First-principles data

formula  system  theory  remark  result
(0001) face of hexagonal-phase La$_{2}$O$_{3}$ after hydroxylation, with OH at an areal density of 10.0 nm⁻²  C atom (in C5H7O2; bonded to 3 H and C; one of 2 alike) of reacted acetylacetone (enol) (split into C5H7O2 (on La) and H (on O)), surface coverage 0.83 nm⁻²  r²SCAN ΔSCF on r²SCAN+rVV10 geometries  not checked against measurements; one of several forms of this termination; the surface is metastable, as it has a lower form; other products may be lower  initial-state part of the C 1s shift (relative to C bonded to 3 H and C in gaseous Hacac, a mean over 2 such atoms) -0.72 eV
OH-terminated m-HfO$_{2}$(001) (7.6 bridging OH nm⁻²)  C atom (in C3H9Si; bonded to 3 H and Si; one of 3 alike) of the adsorbed product of the step O-H* + SiMe3(NMe2) → O-SiMe3* + HNMe2, surface coverage 0.95 nm⁻²  r²SCAN ΔSCF on r²SCAN+rVV10 geometries  not checked against measurements; the product may have lower forms  initial-state shift ΔE$_{init}$(C 1s) relative to C bonded to 3 H and Si in a free Me3SiNMe2 molecule 0.28 eV
SiO2 on 4H-SiC(1-100)  C atom (bonded to 1 H at 1.10 Å and 3 Si at 1.86 to 1.87 Å; bonded to the added H; 1.1 Å into the 4H-SiC from the interface) at interstitial H (charge 0; spin moment 1 μB; 0.1 Å into the 4H-SiC from the interface) in a stack  PBEsol ΔSCF on HSE06 geometries  atoms' shifts narrowly missed their lab check; one small model of the interface  initial-state part of the defect-induced C 1s BE shift (same atom, with vs. without the defect) -0.42 eV; final-state relaxation contribution to the C 1s BE shift vs. the same atom with no defect 0.27 eV
MgO(100) (clean surface)  C atom (bonded to 2 F and C, and to O of the surface) of intact adsorbed hexafluorobutadiene, surface coverage 0.71 nm⁻²  r²SCAN ΔSCF on r²SCAN+rVV10 geometries  not checked against measurements; at best metastable, as a reacted form is lower  initial-state contribution to the C 1s core-level shift relative to C bonded to 2 F and C in gas-phase C$_{4}$F$_{6}$ -0.03 eV